crystal	space group	case	functional	atomic volume [Å^3/atom]
InAl2NAs2	P3m1	biaxially strained by -3% in the (0001) plane	LDA	18.8